GaZnLa3Se7 in P63, Li_Zn defect, optimal growth conditions for forming the defect
functional: r²SCAN+rVV10 with HSE06 band edges
formation energy with the Fermi level at midgap: -0.11 eV

olivine-type Mg2GeSe4, Se_i defect, optimal growth conditions for forming the defect
functional: r²SCAN with HSE06 band edges
remark: further charges may be stable
formation energy with the Fermi level at midgap: 1.53 eV

Sb4As2Se3 in C2/m, v_Se defect, 4i, frac. coords. 0.19 0 0.81, growth conditions minimizing the defect's E_form
functional: r²SCAN+rVV10 with HSE06 band edges
remark: further charges may be stable
formation energy with the Fermi level at midgap: 0.78 eV

La3CuSiSe7 in P63, Zr on La's site, in the growth that favours it most
functional: r²SCAN+rVV10 with HSE06 band edges
formation energy with the Fermi level at midgap: 0.99 eV

CaTiSiO5 in C2/c, Ca vacancy, in the growth that favours it most
functional: r²SCAN with HSE06 band edges
formation energy with the Fermi level at midgap: 1.66 eV

MgSb2O4 in P42/mbc, N on O's site, site 8g at 0.18 0.68 0.25, in the growth that favours it most
functional: r²SCAN with HSE06 band edges
formation energy with the Fermi level at midgap: 2.53 eV

VZn2BiO6 in P-1, F_O defect, 2i, frac. coords. 0.36 0.19 0.49, growth conditions minimizing the defect's E_form
functional: r²SCAN with HSE06 band edges
remark: further charges may be stable
formation energy with the Fermi level at midgap: -0.11 eV

c-Zr3N4, Ta_Zr defect, atomic chemical potentials pinned by the products of host decomposition
functional: r²SCAN with HSE06 band edges
formation energy with the Fermi level at midgap: 0.33 eV

Sc2In4O9 in P-3c1, interstitial O, in the growth that favours it most
functional: r²SCAN with HSE06 band edges
formation energy with the Fermi level at midgap: 2.91 eV

Bi2MgO4 in C2/m, Pb on Bi's site, in the growth that favours it most
functional: r²SCAN with HSE06 band edges
formation energy with the Fermi level at midgap: 0.54 eV

ordered Cd0.5Zn0.5Te in I-42d, v_Te defect, optimal growth conditions for forming the defect
functional: r²SCAN+rVV10 with HSE06 band edges
formation energy with the Fermi level at midgap: 1.79 eV

ordered Mg0.5Cd0.5Se in P-4m2, v_Cd defect, optimal growth conditions for forming the defect
functional: r²SCAN+rVV10 with HSE06 band edges
formation energy with the Fermi level at midgap: 1.95 eV

alpha-SnSe in Pnma, Sn vacancy, in the growth that favours it most
functional: r²SCAN+rVV10 with HSE06 band edges
remark: further charges may be stable
formation energy with the Fermi level at midgap: 0.64 eV

MgCa2Li4Si2N6 in C2/m, Al_Si defect, optimal growth conditions for forming the defect
functional: r²SCAN with HSE06 band edges
remark: further charges may be stable
formation energy with the Fermi level at midgap: 0.13 eV

ZnAs2 in P21/c, v_Zn defect, Wyckoff 4e, fractional coordinates (0.08, 0.25, 0.39), defect formation energy minimized over allowed chemical potentials
functional: r²SCAN with HSE06 band edges
remark: further charges may be stable
formation energy with the Fermi level at midgap: 1.23 eV

ordered Sc0.125Al0.875N in Cm, O_N defect, 2a site, fractional coordinates 0.76, 0, 0.65, growth limit where the defect forms most readily
functional: r²SCAN with HSE06 band edges
remark: further charges may be stable
formation energy with the Fermi level at midgap: -0.05 eV